Simulation summary

r2SCAN+D3(BJ) predicts that BaTiP₂O₈ in P-3m1, #164 (remark: doubtful) has a hole effective mass (harmonic mean over directions) of 2.215 m_0.